| Compound | Space group | System | Method | Remark | Result |
|---|---|---|---|---|---|
| gas-phase dissociative electron attachment e⁻ + Nb(OMe)2 → Nb(OMe) + OCH3⁻ | - | - | CCSD(T)//ωB97X-D3(BJ) | not checked against measurements | thermochemical onset at 0 K 3.85 eV |
| gaseous MoCl2 | - | name: molybdenum dichloride | ωB97M-V//ωB97X-D3(BJ) | - | molybdenum 4d content of the orbital vacated by vertical electron removal 62 %; chlorine 3p content of the orbital vacated by vertical electron removal 24 %; molybdenum 5s content of the orbital vacated by vertical electron removal 11 %; r.m.s. radius of the orbital that loses an electron on vertical ionisation 1.6 angstrom |
| pristine p(2×2)-reconstructed Si(100) with buckled dimers | - | C atom (bonded to 2 H and 2 C; 3.0 Å above the adsorbate-free surface's top heavy atom) of intact adsorbed BuSH, coverage 0.85 × 10¹⁴ cm⁻² | PBEsol ΔSCF on r2SCAN+rVV10 geometries | not checked against measurements | core-level C 1s binding-energy shift (relative to C bonded to 2 H and 2 C in gaseous BuSH, 1.52 and 1.53 Å from its heavy neighbours) -0.28 eV |
| bare Co(0001) | - | ordered monolayer of the phosphonic acid C11H23O3P (R-PO(OH)2 → RPO3H* + ½ H2, R = undec-10-enyl) | optB88-vdW on rev-vdW-DF2 geometries | this kind of calculation missed its lab check | optimal packing density among 3.17, 3.81 and 4.76 (lowest energy per molecule) 4.76 molecules/nm² |
| bare Cu(111) versus methylated amorphous SiO2 (SiOCH model) with 2.8 Si-CH3 per nm² and 1.4 OH per nm² | - | initial uptake of bis(ethylcyclopentadienyl)ruthenium after the inhibitor 1-hexyne (100 Pa; a full layer wherever it stays), P_prec = 10 Pa | transition-state theory on rev-vdW-DF2//r2SCAN+rVV10 (no better than guessing on published processes) | this method missed its lab check on sticking probabilities; first steps on ideal surfaces, not a film's selectivity; one patch of a glass that a learned potential made; the slab may have a lower form; this approach missed its lab check on selectivity; uptake on Cu(111) is rough; uptake on SiOCH may be too high | log10 of the uptake rate ratio of Cu(111) to SiOCH at 250 °C -25.4; log10 of the uptake rate ratio of Cu(111) to SiOCH at 350 °C -21.9 |
| gas-phase reaction ZnH2 → ZnH + H | - | - | PBE0-D3(BJ) | - | R(Zn-H_LG) in the reactant, LG = leaving group 1.527 angstrom; cumulative Wiberg-Mayer bond order of the leaving ligand to the remaining fragment 0.51; reciprocal of the compliance constant of the bond that breaks 222 N/m; sum of Bader atomic charges over the leaving ligand in the reactant -0.37 e; D_e (frozen fragment geometries) 333 kJ/mol |
| HfZrO4 | P-1 | interstitial Ti, an ordered alloy | DD-RSH-CAM | a lower state may be missing; less sure for a partly filled d or f shell; this method missed its lab check | E(1+/0) - E_VBM 5.63 eV; E_CBM - E(1+/0) 0.88 eV |
| TiF4(ads) + AlI2(ads) → AlFI2(ads) + TiF3(ads) on Al-terminated γ-TiAl(110) | - | - | optB88-vdW//rev-vdW-DF2 | this method puts whole depositions too far uphill | reaction energy E_rxn, non-interacting separate adsorbates 0.53 eV |
| clean Pt(111) vs. amorphous HfO2 with 6.7 OH/nm² | - | initial uptake of tetrakis(dimethylamido)hafnium after the inhibitor 3-hexyne (100 Pa; a layer with a one-molecule gap in each cell wherever it stays), P_prec = 10 Pa | transition-state theory on optB88-vdW//r2SCAN+rVV10 (no better than guessing on published processes) | r2SCAN+rVV10 missed its lab check on sticking probabilities; first steps on ideal surfaces, not a film's selectivity; one patch of a glass that a learned potential made; this approach missed its lab check on selectivity; uptake on Pt(111) is rough | log10 of the uptake rate ratio of Pt(111) to HfO2 at 150 °C -1.9; log10 of the uptake rate ratio of Pt(111) to HfO2 at 250 °C -3.4; log10 of the uptake rate ratio of Pt(111) to HfO2 at 350 °C -4.4 |
| 3C-CSi | #216 | gadolinium replacing carbon (Gd_C), defect charge +3, Gd in a relaxed off-site position, scattering by free carriers excluded, 1e20 defects per cm³ | HSE06 (partly with r2SCAN force constants) + T-matrix and Boltzmann transport | the same calculation in r2SCAN missed its lab check on dopants that give free carriers; may not be converged in the phonon mesh; from a small supercell, whose images affect the defect strongly | κ_L (300 K, defect mass perturbation only) 180 W/mK |
| the aqueous equilibrium [Zr(OH)2(H2O)6]²⁺ + C6H8O7 ⇌ [Zr(C6H6O7)(H2O)5]²⁺ + 3 H2O | - | ligand, in any protonation state: citrate | LC-ωPBE-D3(BJ)/SMD//B3LYP-D4 with no outer waters | not checked against measurements, and ωB97M-V/SMD's mean absolute error on binding constants is 8.1 log units | log K_eq at 25 °C 13.2 |
| Cu | #225 | brittle cleavage parallel to the (211) crystallographic plane, bulk interplanar distance at the cut d = 0.73 Å | r2SCAN | - | unrelaxed E_sep (opening δ = 0.15 Å) 0.108 J/m²; unrelaxed E_sep (opening δ = 0.3 Å) 0.359 J/m²; unrelaxed E_sep (opening δ = 0.45 Å) 0.674 J/m²; unrelaxed E_sep (opening δ = 0.53 Å) 0.852 J/m²; unrelaxed E_sep (opening δ = 0.6 Å) 1.008 J/m²; unrelaxed E_sep (opening δ = 0.8 Å) 1.440 J/m² |